Simulation summary

Crystal; Case; Functional; Remark; q for E_VBM ≤ EF ≤ E_CBM in a-InGa3Zn2O8 [e]
Ge on Al's site near the interface of amorphous Al2O3 on amorphous InGa3Zn2O8; 0.1 Å into the amorphous InGa3Zn2O8 from interface 1, at a site bonded to 5 O; HSE06; "one site in one model; shallow levels aren't counted"; 1